Simulation summary

crystal & space group & system & functional & result \\
\hline
Ge3Sn & P21/m & +1.6% biaxial strain in the (001) plane, other dimensions held & DFT-r2SCAN & average nearest-neighbor distance ⟨d_NN⟩ 2.552 Å; shortest Sn–neighbor distance in the first coordination shell 2.605 Å; largest Sn–ligand distance in the first coordination shell 2.743 Å \\
WTiS3Se & P3m1 & using the WZrS3Se cell parameters & rev-vdW-DF2 & average nearest-neighbor distance ⟨d_NN⟩ 2.473 Å; average distance from the Ti site to its 6 nearest neighbors 2.446 Å \\
Ba-Cu compound BaCu & P6_3/mmc & +3.6% biaxial strain in (11-20), no Poisson relaxation & DFT-PBE & average nearest-neighbor distance ⟨d_NN⟩ 2.985 Å; shortest Ba–neighbor distance in the first coordination shell 3.350 Å; largest Ba–ligand distance in the first coordination shell 3.409 Å \\
tungsten niobium vanadium silicide (WNbVSi6) & P2 & uniaxially strained by -2.4% along [001], zero transverse strain & DFT-PBE & average nearest-neighbor distance ⟨d_NN⟩ 2.509 Å; shortest Nb–neighbor distance in the first coordination shell 2.574 Å; largest Nb–ligand distance in the first coordination shell 2.697 Å \\
Ni-Au-Cu-Sn compound Ni3AuCu2Sn2 & Pm & +2.4% biaxial strain in (001), no Poisson relaxation & DFT-PBEsol & average nearest-neighbor distance ⟨d_NN⟩ 2.608 Å; shortest Cu–neighbor distance in the first coordination shell 2.524 Å; largest Cu–ligand distance in the first coordination shell 2.961 Å \\
PdS2 & Pbca & -2.4% biaxial strain in the (001) plane, other dimensions held & PBE+D3(BJ) & average nearest-neighbor distance ⟨d_NN⟩ 2.146 Å; shortest Pd–neighbor distance in the first coordination shell 2.303 Å; largest Pd–ligand distance in the first coordination shell 2.319 Å \\
zirconium cobalt germanide (ZrCo6Ge6) & P6/mmm & under +4.5% shear between [0001] and [1-100] & DFT-PBE & average nearest-neighbor distance ⟨d_NN⟩ 2.423 Å; shortest Co–neighbor distance in the first coordination shell 2.377 Å; largest Co–ligand distance in the first coordination shell 2.672 Å \\
TaNb3Si3Ge & Pm & uniaxially strained by +2.4% along [001], zero transverse strain & DFT-r2SCAN & average nearest-neighbor distance ⟨d_NN⟩ 2.607 Å; shortest Ta–neighbor distance in the first coordination shell 2.624 Å; largest Ta–ligand distance in the first coordination shell 2.822 Å \\